Calculated properties

Ta2VW3 (space group P4/mmm), (110) facet, thickness t = 6.7 Å by HSE12s (remark: doubtful: it includes the strain energy of another functional's geometry) => surface energy 3.35 J/m2